At the LDA level, the (110) surface of BaRu2O8 [C2/m] (14.1 Å film) (remark: doubtful: it includes the strain energy of another functional's geometry) shows a γ_surf of 0.23 J/m².
According to HSE06, ruthenium at the beryllium position (Ru_Be) in bromellite (BeO) (25% Ru doping) has a calculated energy separation between the highest filled and lowest empty states of 1.415 eV.